Calculated properties

[r2SCAN+rVV10] Cl-covered Si(001)-2×1, reaction AsH3(g) + Cl* → AsH2* + HCl(g) (exchange with a surface group; the two bonds swap partners) at a surface Si atom, 2.36 nm² cell (remark: not checked against measurements): adsorption energy before reaction (negative if bound) = -0.14 eV, reaction energy (from the separated reactants to the separated products) = 0.31 eV, reaction energy (from the separated reactants to the adsorbed products, before desorption) = 0.48 eV
[PBE0-D3(BJ)//ωB97X-D3(BJ)] gas-phase dissociative ionization e⁻ + CF3COMe → CH3C(O)CF2 + F⁺ + 2 e⁻, parent molecule: 1,1,1-trifluoroacetone: thermochemical threshold energy at 0 K = 22.15 eV
[r2SCAN+rVV10 on rev-vdW-DF2 geometries] bare (-111) surface of the monoclinic polymorph of HfO2, ordered monolayer of the alcohol C12H26O (R-OH → RO* + H*, R = dodecyl, H* on a surface anion), surface density 2.29 molecules per nm², 1 in each cell (remark: not checked against measurements): reaction energy per molecule (from the uncoated surface and the gas, negative if favourable) = -2.67 eV
[rev-vdW-DF2] CHCHCHCHC adsorbed on the NiSi (010) facet terminated by nickel and silicon (b axis shortest, c axis longest) (remark: the surface itself rearranges): net Bader charge on the adsorbate = -2.39 e, work function change on adsorption (one adsorbate per 1.16 nm²) = -0.56 eV, highest harmonic wavenumber of the adsorbate = 3076 cm-1
[LAK on r2SCAN geometries] low-density amorphous InGaZnO4 (5.24 g/cm³), O atom (bonded to 2 In, 1 Ga and 1 Zn at 1.83 to 2.35 Å), defect-free, melt-quenched sample 3 (remark: such values missed their lab check; a learned potential made the glass): quadrupole coupling C_Q of ¹⁷O = -2.13 MHz
[r2SCAN+rVV10] single Cl vacancy in a freestanding BiOCl monolayer (remark: such values missed their lab check): transition level above valence band (-1/-2) = 3.63 eV, transition level below conduction band (-1/-2) = -0.44 eV, transition level relative to the vacuum level (-1/-2) = -4.08 eV, transition level above valence band (+1/-1) = 2.95 eV, transition level below conduction band (+1/-1) = 0.24 eV, transition level relative to the vacuum level (+1/-1) = -4.76 eV
[r2SCAN+rVV10] clean molybdenum (110) surface, bis(ethylcyclopentadienyl)ruthenium adsorbed on a full inhibitor layer of (dimethylamino)trimethylsilane (bound by SiMe3(NMe2) → SiC5H14N* + ½ H2; 2.0 per nm²), less one molecule per cell,, surface cell area 1.54 nm² (remark: not checked against measurements): molecular adsorption energy (negative if bound) = -2.68 eV
[r2SCAN ΔSCF on r2SCAN+rVV10 geometries] amorphous Al2O3 surface at a coverage of 7.2 OH per nm², surface O atom (bonded to 3 Al; accepting an H bond from O; 2.9 Å below the adsorbate-free surface's top heavy atom) beside intact adsorbed SiCl4, surface concentration Γ = 0.90 nm⁻² (remark: its lab check passed, but had no case like this; one small patch, and a learned potential made the glass; the surface is metastable, as it has a lower form; a bond of the surface opens): core-level O 1s binding energy (from the vacuum level of the adsorbate-free surface, calibrated to one measured line) = 535.93 eV, core-level O 1s binding-energy shift (relative to the substrate's own line) = -0.10 eV, initial-state part of the O 1s shift (relative to the substrate's own line) = -0.18 eV, final-state (screening) part of the O 1s shift (relative to the substrate's own line) = 0.08 eV
[transition-state theory on r2SCAN+rVV10] clean ruthenium (0001) surface, reaction MoO2Cl2 → MoO2Cl2* (between the inhibitors) at a full inhibitor layer of ethanol (bound by EtOH → C2H5O* + ½ H2; 5.7 per nm²), less one molecule per cell,, at a gas pressure of 10 Pa, in a 1.57 nm² simulation cell (remark: not checked against measurements; from a constrained structure, not a true saddle; the adsorbed precursor is ionized, so this holds only at about one per cell; the inhibitors move aside, over an unknown barrier; the product can fall back, so it assumes a further step that takes 1 s; the top may be a constrained point on the way into the layer; with estimated vibrations): log10 of the net rate per site in s⁻¹, ignoring competing reactions (250 °C) = 4.1, log10 of the net rate per site in s⁻¹, ignoring competing reactions (400 °C) = 3.4, log10 of the net rate per site in s⁻¹, ignoring competing reactions (550 °C) = 1.7
[transition-state theory on r2SCAN+rVV10] amorphous MoO3 with 4.1 OH/nm² (model of the native oxide on Mo), reaction MoO2Br2 → MoO2Br* + Br*, at a gas pressure of 10 Pa, in a 1.46 nm² simulation cell (remark: this method missed its lab check on sticking probabilities; from a constrained structure, not a true saddle; one patch of a glass that a learned potential made; with estimated vibrations): log10 of the prefactor of the reaction from the adsorbed state in s⁻¹ (250 °C) = 12.8, log10 of the rate constant of the reaction from the adsorbed state in s⁻¹ (250 °C) = 7.3
[transition-state theory on r2SCAN+rVV10] amorphous Si3N4 with 4.3×10¹⁴ cm⁻² NH2 and 4.3×10¹⁴ cm⁻² NH, reaction Mo(CO)6 → MoC6O6(NH2)* (in which the surface's Si-N bond parts, with what it took from the surface in brackets) at a full inhibitor layer of methanesulfonic acid (bound by MeSO3H + NH2* → CH3SO3* + NH3; 3.4 per nm²), at a gas pressure of 10 Pa, in a 1.16 nm² simulation cell (remark: not checked against measurements; an unconfirmed saddle; its edge-sharing tetrahedra may be unusually reactive; one patch of a glass that a learned potential made; the product can fall back, so it assumes a further step that takes 1 s; the slab has a lower form; with estimated vibrations): log10 of the net rate per site in s⁻¹, ignoring competing reactions (150 °C) = -21.5, log10 of the net rate per site in s⁻¹, ignoring competing reactions (250 °C) = -17.5, log10 of the net rate per site in s⁻¹, ignoring competing reactions (350 °C) = -15.3
[one-shot HSE06 on r2SCAN+rVV10 orbitals and geometries] t-ZrO2 (110) slab in vacuum (P42/nmc, 6 cation layers), indexing cell 3.6 Å × 3.6 Å × 5.2 Å, O-to-NH substitution density of 1 per 26 Å² per side (remark: not checked against measurements; it may have no barrier to the lower form; sensitive to the arrangement of H; only metastable; the k-mesh can miss a band edge): ionisation energy (mean of both faces) = 6.33 eV, electron affinity (mean of both faces) = 2.48 eV, calculated band gap (counting any surface states) = 3.85 eV
[PBE0-D3(BJ)//ωB97X-D3(BJ)] reaction MoCl(OH)(g) → Mo(OH)(g) + Cl(g) (remark: not checked against measurements): bond dissociation energy at 0 K = 4.20 eV
[r2SCAN-D4/SMD//B3LYP-D4] low-k OSG Si-O scission by HF with HCl (aqueous, cluster model Si(CH3)3-OSiH3), 1 M pre-complexed etchant, +3 explicit H2O, direct reaction, no adduct formed (remark: this method missed its lab check): Gibbs energy of the reactant complex relative to the separated reactants (25 °C) = 26.2 kJ/mol, Gibbs energy of the transition state relative to the separated reactants (Si-F forms, Si-O breaks and 3 H transfers, 25 °C) = 86.6 kJ/mol, Gibbs energy of the product complex relative to the separated reactants (25 °C) = 15.6 kJ/mol
[HSE06 (relaxed in HSE06)] nitrogen incorporated in place of oxygen in an amorphous oxide of In, Ga and Zn in the atomic ratio 4:2:3, oxygen site, original nearest neighbors: Ga 1.85 Å, Zn 1.87 Å, In 2.14 Å (remark: a learned potential made the glass; not checked against measurements, and a related check on crystals missed; one site in one model): effective correlation energy U = 0.09 eV
[r2SCAN+rVV10] tetragonal P42/nmc phase of ZrO2 with 12.5% of its cations replaced by Ge atoms clustered on adjacent sites, Zr28Ge4O64 supercell, zero stress (remark: this method missed its lab check): energy relative to the polar Pca21 phase = -6.9 meV per formula unit
[LDA on r2SCAN+rVV10 geometries] unsupported (010) nanosheet comprising 6 cationic layers of orthorhombic Pca21-Hf0.5Zr0.5O2, polar axis: c, ordering: alternate Hf and Zr planes, adsorbate loading per face: 1 NH3 per 27 Å² (remark: not checked against measurements): surface energy (mean of both faces, relative to the crystal and free NH3 at 0 K) = 0.88 J/m², energy relative to the bulk monoclinic (P21/c) phase and free NH3 at 0 K = 286.4 meV per cation, energy of the crystal that it was cut from relative to the bulk monoclinic (P21/c) phase = 43.3 meV per cation, energy change from the bare film (per NH3 taken up, negative if favorable) = -1.898 eV
[DLPNO-CCSD(T)/CBS//B3LYP-D4 plus ωB97M-V/SMD solvation with no outer waters and a literature proton hydration energy] aqueous deprotonation with ligand loss [Hf(OH)3(H2O)4]⁺ → [Hf(OH)4(H2O)2] + H2O + H⁺ (remark: the same calculation in ωB97M-V/SMD missed its lab check; the method's mean absolute error on like measurements is 4.4 log units): pKa at 25 °C = 1.0
[HSE] alpha-quartz SiO2 (space group P3221), bromine replacing oxygen: distance from the Br atom to its nearest neighbour, Si (charge +1) = 2.26 Å, displacement of the Br atom from the lattice site (charge +1) = 0.67 Å, distance from the Br atom to its nearest neighbour, Si (charge -1) = 2.12 Å, displacement of the Br atom from the lattice site (charge -1) = 0.55 Å
[RPBE] Si dangling bond bonded to two C atoms and one N atom near the interface between nitrided SiO2 and 4H-SiC(11-20), 0.6 Å into the 4H-SiC from interface 1, total charge 0, reaction: Si-F + H2O → Si-OH + HF (remark: one path at one site in one model; an end point may not be fully relaxed; the reactants have a lower arrangement; not checked against measurements): energy of the initial state relative to the neutral passivated site alone and H2O in the gas = 1.17 eV
[scalar-relativistic r2SCAN] an isolated pair of neutral Cd and Ta atoms, lowest electronic state found, relative to the separate atoms (remark: not checked against measurements): interaction energy (0.4 Å apart) = 7840.8 eV, interaction energy (0.45 Å apart) = 5407.8 eV, interaction energy (0.5 Å apart) = 3821.6 eV, interaction energy (0.6 Å apart) = 2062.4 eV, interaction energy (0.7 Å apart) = 1179.6 eV, interaction energy (0.8 Å apart) = 689.7 eV
[r²SCAN] amorphous In-Ga-Zn oxide (In:Ga:Zn = 2:2:1), O atom (bonded to 2 Ga and 1 Zn at 1.82 to 1.94 Å), defect-free, quenched sample 7 (remark: such values missed their lab check; a learned potential made the glass; the sign means little, as η is near 1): quadrupole coupling C_Q of ¹⁷O = 3.80 MHz, field-gradient asymmetry η = 0.96
[PBE0-D3(BJ)//ωB97X-D3(BJ)] gaseous Zr(OMe)4, name: tetramethoxozirconium (remark: not checked against measurements): vertical ionization energy = 9.07 eV, adiabatic ionization energy = 8.83 eV
[rev-vdW-DF2] the reaction Al(CH3CH(CH2)CH3)I* → AlI* + CH3CH(CH2)CH3* on Al/Sc-terminated Al3Sc(111): Al-C distance in the transition state (breaking bond) = 2.63 Å, magnitude of the transition state's imaginary frequency (rigid slab) = 83 cm-1, net Bader charge on the adsorbate in the transition state = -1.04 e, zero-point correction to the forward barrier = -0.03 eV
[CCSD(T) with measured sublimation enthalpies and rev-vdW-DF2's formation energy of the solid] the reaction 2 Ni(CH2CHCH2)Cp(g) + 1/2 Si2Cl6(g) + 11/10 H2(g) → Ni2Si(s) + 16/5 CpH(g) + 3 HCl(g): reaction enthalpy at 298 K = 0.72 eV
[ωB97M-V//ωB97X-D3(BJ)] gas-phase dissociation iBu⁺ (rearranged) → C3H6 + CH3⁺, parent molecule: isobutyl radical (remark: not checked against measurements): dissociation energy at 0 K = 4.31 eV
[r2SCAN+rVV10] ZrO2:Lu,Ta (6.25 and 6.25 cat%, respectively) in the monoclinic P21/c phase, fully relaxed, single Zr28Lu2Ta2O64 SQS (remark: not checked against measurements): energy relative to the polar Pca21 phase = -31.3 meV per formula unit
[CCSD(T)//ωB97X-D3(BJ)] the gas-phase ion-pair formation e⁻ + SbHCl2 → SbHCl⁺ + Cl⁻ + e⁻ (remark: not checked against measurements): thermochemical threshold energy at 0 K = 8.17 eV
[binary-encounter-Bethe (BEB) theory on Hartree-Fock orbitals with an ωB97M-V threshold] gaseous Al(NH3), name: amminealuminium (remark: not checked against measurements; a structure keeps a stray imaginary mode): total electron-impact ionization cross section at 50 eV = 9.31 Å², total electron-impact ionization cross section at 70 eV = 8.68 Å², total electron-impact ionization cross section at 100 eV = 7.67 Å², total electron-impact ionization cross section at 200 eV = 5.40 Å², total electron-impact ionization cross section at 500 eV = 2.93 Å², total electron-impact ionization cross section at 1000 eV = 1.72 Å²
[ωB97M-V/SMD//B3LYP-D4 with no outer waters] aqueous equilibrium [Mn(H2O)6]²⁺ + C2H4O7P2⁴⁻ ⇌ [Mn(C2H4O7P2)(H2O)4]²⁻ + 2 H2O, ligand, in any protonation state: 1-hydroxyethane-1,1-diphosphonate (remark: this method missed its lab check; the method's mean absolute error on like measurements is 8.1 log units): log10 of the binding constant at 25 °C = 27.4, standard Gibbs energy of reaction at 25 °C = -156.2 kJ/mol
[r2SCAN+rVV10] pristine rutile TiO2(110) after adsorption of 0.9 HCl/nm², 1.15 nm² supercell (remark: from a provisional projection; sensitive to the slab's thickness): mean ICOHP of the intact back bonds to O before the modification (surface Ti bonded to 1 Cl of the added atoms) = -4.71 eV, mean ICOHP of the intact back bonds to O after the modification (surface Ti bonded to 1 Cl of the added atoms) = -3.85 eV
[r2SCAN+rVV10] ZrO2:Lu,Nb (3.12 and 3.12 cat%, respectively) in the monoclinic P21/c phase, fully relaxed, single Zr30LuNbO64 SQS (remark: not checked against measurements): Hill bulk modulus = 166 GPa, Hill shear modulus = 93 GPa